Task: estimate the LAK with a full core hole on r²SCAN geometries result for an O atom (neighbours Zn at 1.89 Å (which has 4 O), Zn at 1.90 Å (4 O), Zn at 1.91 Å (4 O)) in amorphous Ga-Zn oxide (Ga:Zn = 1:1) (defect-free, quenched sample 3, 1 eV broadening, energy scale calibrated to ZnO's measured peak) (remark: not checked against measurements; a learned potential made the glass).
Answer: peak absorption cross section at the oxygen K edge (1st peak out of 4) 1.08 Mb, O K-edge absorption cross section at the 2nd of 4 peaks 0.91 Mb, O K-edge NEXAFS cross section at the 3rd of 4 maxima 0.50 Mb and cross section at the 4th of 4 maxima in the O K-edge XANES 0.46 Mb